formula, space group, method, result
ordered Cs0.8K0.2H, "R-3m, rhombohedral", DFT (r2SCAN), unit cell dimension a 4.390 Å; lattice parameter c 54.48 Å; density 3.155 g/cm3; average nearest-neighbor distance 3.097 Å
In3Ga3As4Bi2, "P3m1, trigonal", DFT (r2SCAN), average volume per atom 28.7 Å^3/atom